DFT results

Task: estimate the PBE+D3(BJ) result for Al4B4N4As3P (P-6m2).
Answer: ΔE<sub>mix</sub> vs. P-6m2 AlBNAs and P-6m2 AlBNP -3.895 meV/atom